{"compound": "CdCu6Si", "space_group": "P-6m2", "method": "TM", "remark": "doubtful: it includes the strain energy of another functional's geometry", "E_f [eV/atom]": -0.02}
{"compound": "YZr2Al", "space_group": "P4/mmm", "method": "HSE12", "remark": "doubtful", "mean magnitude of the group velocity on the Fermi surface [10⁵ m/s]": 3.072}
{"compound": "Sc3BC3", "space_group": "P4/mmm", "method": "WC", "density of electronic states g(E) within roughly 0.2 eV on either side of the Fermi level [states/eV per atom]": 0.311}
{"compound": "ZrMo3CN3", "space_group": "Amm2", "method": "r²SCAN", "E_f [eV/atom]": -0.54}
{"compound": "Mg2HfTiO6", "space_group": "R3", "system": "+1.5% uniaxial strain along [0001]", "method": "HISS", "calculated minimum direct band gap [eV]": 6.325}
{"compound": "Zn3SnSeTe3", "space_group": "P4/mmm", "method": "r²SCAN", "density of electronic states g(E) within roughly 0.2 eV on either side of the Fermi level [states/eV per atom]": 0.204}
{"compound": "MgGa2S4", "space_group": "Cmcm", "method": "GGA-PBEsol", "wavenumber of the lowest-lying optical phonon at the Brillouin zone centre (negative if imaginary) [cm-1]": -102.8}
{"compound": "ordered Sn0.5Ge0.2Si0.3", "space_group": "Imm2", "method": "optB88-vdW", "remark": "doubtful: it includes the strain energy of another functional's geometry", "E_f [eV/atom]": 0.13}
{"compound": "GaTlF6", "space_group": "R-3", "method": "GGA-PBEsol", "average distance from each atom to its closest neighbor [Å]": 1.934, "cell length a [Å]": 5.183, "c [Å]": 14.09, "⟨d⟩ from the Ga site to its 6 NNs [Å]": 1.900}
{"compound": "CsNbCl6", "space_group": "R-3m", "method": "PET-MAD-S 1.6 (machine-learned potential)", "wavenumber of the lowest-lying optical phonon at the Brillouin zone centre (negative if imaginary) [cm-1]": -28.94}
{"compound": "Sr7CaAs4", "space_group": "R3m", "method": "HISS", "average volume per atom [Å³/atom]": 44.6}
{"compound": "Cd2Fe3Si", "space_group": "R-3m", "method": "HISS", "average volume per atom [Å³/atom]": 15.5}
{"compound": "AlInGa2As3Sb", "space_group": "Amm2", "method": "LDA", "average volume per atom [Å³/atom]": 25.3}
{"compound": "ZnHf2In3", "space_group": "P2/m", "method": "HSE", "density of electronic states g(E) within roughly 0.4 eV on either side of the Fermi level [states/eV per atom]": 0.313}
{"compound": "PtZrSe3Te", "space_group": "P3m1", "method": "LDA", "average volume per atom [Å³/atom]": 22.3}
{"compound": "PtCu5", "space_group": "P4/mmm", "method": "r²SCAN", "density of electronic states g(E) within roughly 0.2 eV on either side of the Fermi level [states/eV per atom]": 0.320, "intraband plasma frequency ω_p (isotropic average) [eV]": 7.114, "ab-plane unscreened plasma frequency [eV]": 7.145, "bare c-axis plasma frequency ω_p,c [eV]": 7.053, "directionally averaged resistivity–mean free path product [10⁻¹⁶ Ω m²]": 8.614, "basal-plane resistivity scaling figure of merit (ρ_0λ) [10⁻¹⁶ Ω m²]": 8.131}
{"compound": "Pt2Au", "space_group": "P-3m1", "method": "r²SCAN", "density of electronic states g(E) within roughly 0.2 eV on either side of the Fermi level [states/eV per atom]": 1.105, "mean magnitude of the group velocity on the Fermi surface [10⁵ m/s]": 4.363, "intraband plasma frequency ω_p (isotropic average) [eV]": 7.109, "ab-plane unscreened plasma frequency [eV]": 7.505, "bare c-axis plasma frequency ω_p,c [eV]": 6.239, "directionally averaged resistivity–mean free path product [10⁻¹⁶ Ω m²]": 5.796}
{"compound": "Br", "space_group": "Fmmm", "system": "at 2 GPa", "method": "HSE06+D3(BJ)", "calculated minimum direct band gap [eV]": 0.757}
{"compound": "Sr2AuCu", "space_group": "Fm-3m", "method": "GGA-PBEsol", "average volume per atom [Å³/atom]": 25.9}
{"compound": "CrGeS2", "space_group": "R-3m", "method": "HSE12s", "remark": "not the ground state", "average volume per atom [Å³/atom]": 19.8}
{"compound": "AsAt3", "space_group": "R-3", "method": "rVV10", "elastic tensor component C13 [GPa]": 11.25, "elastic tensor component C33 [GPa]": 27.85, "elastic tensor component C44 [GPa]": 8.32, "Poisson's ratio from the Hill-averaged bulk and shear moduli": 0.279}
{"compound": "Ba3WO6", "space_group": "C2/m", "method": "r²SCAN", "m_h* (harmonic average over directions) [m_0]": 1.879}
{"compound": "Hf2WPd", "space_group": "Cmmm", "method": "HISS", "average volume per atom [Å³/atom]": 18.2}
{"compound": "Na2BaSrBi2", "space_group": "P-4m2", "method": "HISS", "calculated minimum direct band gap [eV]": 1.607, "m_h* (harmonic average over directions) [m_0]": 1.017, "shear modulus (VRH average) [GPa]": 11.09, "polycrystalline Young's modulus (Hill) [GPa]": 28.60, "elastic tensor component C11 [GPa]": 37.62, "elastic tensor component C12 [GPa]": 17.17}